Computed values

## SrAl₂GeO₆ (space group C2/c, #15), Oᵢ
r2SCAN with HSE06 band edges results
E_ZPL (electron capture, initial charge -1): 3.13 eV
relaxation energy E_rel (electron capture, initial charge -1): 2.59 eV

## AlSnIrO₆ (space group P-31c, #163)
r2SCAN shifted to the HSE06 gap results
refractive index at 589 nm: 0.35

## tetragonal strontium zirconium oxide (space group I4/mcm, #140), Nb_Zr, at the allowed chemical potentials that minimize its formation energy
r2SCAN with HSE06 band edges results
remark: The perfect crystal gains by a distortion that a defect or a carrier set off in another calculation, so it is probably unstable at 0 K, and these numbers are for the undistorted form
formation energy E_f of the defect with charge +1 for a Fermi level at the top of the valence band: -4.03 eV
formation energy E_f of the defect with charge 0 for a Fermi level at the top of the valence band: 0.45 eV
formation energy E_f of the defect with charge -1 for a Fermi level at the top of the valence band: 5.22 eV
formation energy E_f of the defect with charge -2 for a Fermi level at the top of the valence band: 10.41 eV

## CrRu4Ga3 (space group I4/mmm)
r2SCAN meta-GGA results
mean spins by Hirshfeld partitioning (Cr): 2.46 μB

## La₃AuGa₂ (space group P4/mmm, #123)
r2SCAN meta-GGA results
EFG Vzz (Au): -2.27 ×10²¹ V/m²
EFG asymmetry parameter η at the Au site: 0.00
magnitude of e²qQ/h at the Au site: 30.0 MHz
position of the highest-frequency peak in the gold NQR spectrum: 15.0 MHz

## Hf2VAuN (space group P4/mmm)
r2SCAN meta-GGA results
EFG Vzz (Au): -9.02 ×10²¹ V/m²
EFG asymmetry parameter η at the Au site: 0.00
magnitude of e²qQ/h at the Au site: 119 MHz
position of the highest-frequency peak in the gold NQR spectrum: 59.7 MHz

## inverse spinel copper(II) ferrite (space group Imma, #74)
r2SCAN+U results
mean atomic volume: 10.6 Å3/atom

## NiPt₃ (space group Pnma, #62)
r2SCAN+SOC results
Ni orbital magnetic moment (spin quantization axis along c): 0.019 Bohr magnetons
Ni orbital magnetic moment (spin quantization axis along a): 0.023 Bohr magnetons

## PbCl2-type thorium(IV) sulfide (space group Pnma, #62)
HSE06+SOC results
intrinsic b-axis thermopower at 900 K: 87 μV/K

## Au₂SCl₂ (space group P-1, #2)
r2SCAN+rVV10 shifted to the HSE06 gap results
α_dir(589 nm): 51 per μm

## NaAu3Ge (space group Pa-3), 197Au Mössbauer spectrum
r2SCAN meta-GGA results
Mössbauer quadrupole splitting of gold: -1.99 mm/s
EFG Vzz (Au): -18.4 ×10²¹ V/m²
EFG asymmetry parameter η at the Au site: 0.36

## Sr₃Ga₂O₆ (space group I4/mmm, #139), hole-type charge carriers
r2SCAN+SOC results
maximum S²σ/τ at room temperature for abs(S) ≥ 100 μV/K: 6.0 ×10¹⁰ W/(m K² s)